Calculated properties

formula, symmetry, theory, result
Al₅V₂Ge₅, "Cmcm, #63", r2SCAN, worst-axis resistivity scaling figure of merit ρ0 × λ 40.2 ×10⁻¹⁶ Ω m²
Ba2MnIr3O12, R-3m, r2SCAN, worst-axis resistivity scaling figure of merit ρ0 × λ 103 ×10⁻¹⁶ Ω m²; spin polarization of the current -69 %
PdVHf₂, "P4/mmm, #123", r2SCAN, worst-axis resistivity scaling figure of merit ρ0 × λ 23.1 ×10⁻¹⁶ Ω m²
Co₄YGe₆, "I4̄2m, #121", r2SCAN, worst-axis resistivity scaling figure of merit ρ0 × λ 52.9 ×10⁻¹⁶ Ω m²
ZnAuCaGe₂, "I4̄m2, #119", r2SCAN, worst-axis resistivity scaling figure of merit ρ0 × λ 22.8 ×10⁻¹⁶ Ω m²
Sn₂RhY₆, "P6̄2m, #189", r2SCAN, worst-axis resistivity scaling figure of merit ρ0 × λ 68.1 ×10⁻¹⁶ Ω m²; spin polarization of the current 6 %
In₃Zn₄Ba₂Ge, "P4̄m2, #115", r2SCAN, worst-axis resistivity scaling figure of merit ρ0 × λ 36.5 ×10⁻¹⁶ Ω m²
Ga₆Mn₂Hf₃, "Pmmn, #59", r2SCAN, worst-axis resistivity scaling figure of merit ρ0 × λ 50.1 ×10⁻¹⁶ Ω m²
Ru₂V₂Ge, "R3̄m, #166", r2SCAN, worst-axis resistivity scaling figure of merit ρ0 × λ 14.5 ×10⁻¹⁶ Ω m²
La₄SbPSe₂, "P2/m, #10", r²SCAN+rVV10, worst-axis resistivity scaling figure of merit ρ0 × λ 25.1 ×10⁻¹⁶ Ω m²
NpPaK₂Se₄, "P2/m, #10", r²SCAN+rVV10, worst-axis resistivity scaling figure of merit ρ0 × λ 218 ×10⁻¹⁶ Ω m²; spin polarization of the current 100 %
ZnCu₂Ni₄, "C2/m, #12", r2SCAN, worst-axis resistivity scaling figure of merit ρ0 × λ 12.8 ×10⁻¹⁶ Ω m²; spin polarization of the current 67 %
MgZr3, I4/mmm, r2SCAN, worst-axis resistivity scaling figure of merit ρ0 × λ 31.5 ×10⁻¹⁶ Ω m²
Hf4NiSi, I422, r2SCAN, worst-axis resistivity scaling figure of merit ρ0 × λ 17.5 ×10⁻¹⁶ Ω m²
Y₄Ca₃S₈, "C2/m, #12", r2SCAN, worst-axis resistivity scaling figure of merit ρ0 × λ 32.2 ×10⁻¹⁶ Ω m²
PdRhSr₂H₆, "I4/mmm, #139", r2SCAN, worst-axis resistivity scaling figure of merit ρ0 × λ 46.1 ×10⁻¹⁶ Ω m²